Computed values

With HSE, we obtain for AgCl4KSr (P21/m) a calculated band-gap energy of 4.68 eV.
With HSE, we obtain for CN2OSc4 (I4/mmm) a calculated band-gap energy of 0.21 eV.
Calculations on CaPdTe (P-6m2) with HSE yield a calculated band-gap energy of 0.00 eV.
Calculations on BeGa2S4 (I-4) with HSE yield a calculated band-gap energy of 3.88 eV.